Simulation summary

rock salt zinc monoselenide, (110)-oriented surface, top layer half a layer of ZnSe, then ZnSe; r2SCAN meta-GGA; workfunction: 5.25 eV; vs experiment: ZnSe (F-43m): work function = 4.84 eV
Pt5InP [No. 123], (101)-oriented surface, top layer Pt, then Pt and InP; r2SCAN meta-GGA; workfunction: 4.87 eV